DFT results

With DD-RSH-CAM, we obtain for ilmenite-type ZnGeO3 (space group R-3) a calculated smallest valence-to-conduction band gap at the same k-point of 6.256 eV. With evGW0@r2SCAN, we obtain for ScAlN2 (space group P-4m2) ((001) in-plane biaxial strain of -2%) (remark: doubtful: the pseudopotential, basis or grid may have caused an error) a calculated smallest valence-to-conduction band gap at the same k-point of 4.610 eV.